Hf2SiGeO8 (I-4m2); DFT-r2SCAN; mean atomic volume: 11 A^3/atom